First-principles data

compound; system; theory; ⁷Li isotropic hyperfine coupling constant [MHz]; axial component b of the ⁷Li hyperfine tensor (A∥ = A_iso + 2b) [MHz]; C_Q(⁷Li) [MHz]; ∫(ρ↑ − ρ↓) dV over the atom's Voronoi cell [electrons]
β-gallia; Li substitutional on Ga paired with a F substitutional on O, charge +1, spin 1, on the Ga site with 4 O at a mean 1.84 Å and the O site with 3 Ga at a mean 1.91 Å, about Cs symmetry, nucleus: Li with 3 O at 1.83 to 1.93 Å and 1 F at 1.88 Å, part of the defect, 1.93 Å from the atom with the most spin; r²SCAN on HSE06 geometries; -2.85; -1.08; 0.15; -0.007